Calculated properties

trigonal ZrPd2P2 (P-3m1), neutral C in an interstitial position (C_i), supercell of 30 atoms / r2SCAN+SOC / density of states within about 0.4 eV of the Fermi energy: 0.502 states/eV per atom